Formula; Space group; Theory; Remark; Compression modulus [GPa]
ZrTi2In5; I4/mmm; DFT (PBEsol); -; 97
Cu2I4BrCl; Pm; r2SCAN meta-GGA; -; 18
Mg3Y3Zn2Al; P-62m; PET-OMat-S (machine-learned potential); doubtful: it relaxed to a cell whose proportions differ from the given one's by over 8%; 55
TiAg5; P4/mmm; SevenNet-0 (machine-learned potential); -; 96
Pd5Au4Ag2; P-1; EAM (force field); -; 165
CaPd2NiGa4; R-3m; PET-OMat-S (machine-learned potential); -; 75
RuAgCu2; P3m1; r2SCAN meta-GGA; doubtful; 163
Cs4Na2Li2Te3Se; Fmm2; DFT (PBEsol); -; 17